Calculated properties

1. AlWN₃ [Pmc2₁]: WC calculated minimum direct band gap 1.582 eV
2. BaHgGe [P6₃/mmc], lattice parameters set to BaHgSn values: PBEsol (remark: doubtful) electronic DOS in a window of about ±0.2 eV centered on the Fermi energy 0.139 states/eV per atom
3. Ag₃AsS₄ [Pmn2₁], external pressure of 1.5 GPa: HSE06 longest As bond length in the first coordination shell 2.181 Å, dilatation ΔV/V -2.891 %
4. NbNi₅Pd₃ [Imm2]: PBEsol average volume per atom 12.5 Å^3/atom
5. MnP-type IrSi [Pnma]: SCAN electronic DOS in a window of about ±0.2 eV centered on the Fermi energy 0.407 states/eV per atom
6. Ti₅Al₂C₃ MAX phase, (11-20) plane strained biaxially by +1%: optB88-vdW electronic DOS in a window of about ±0.2 eV centered on the Fermi energy 0.347 states/eV per atom
7. Hf₆Al₂C [Fm-3m]: MS1 (remark: doubtful: it includes the strain energy of another functional's geometry) formation enthalpy -0.34 eV atom⁻¹
8. CdGa₄Sb₄Se [R3m], under biaxial strain of +1.6% in the (0001) plane, other dimensions fixed: PBEsol E_strained − E_unstrained 5.050 meV/atom, mean in-plane stress (negative in compression) 1.856 GPa
9. PbZrSe₃ [Pm-3m]: LDA average volume per atom 26.9 Å^3/atom
10. LuNi4Ga2Al [R-3m], +1% biaxial strain in the (10-10) plane, other dimensions held: HISS+SOC calculated band gap Eg 0.00 eV
11. C₂₂H₁₂S₂ [P2₁]: rMS-RPBEl directionally averaged hole effective mass (harmonic mean) 1.809 m_0
12. Cr₄Al₃ [I4/mmm], (001) plane strained biaxially by -1.6%: PBEsol+DMFT largest long-lived d-shell local moment in the paramagnetic state 0.625 μ_B, largest instantaneous d-electron local moment 2.116 μ_B, quasiparticle mass enhancement 1.537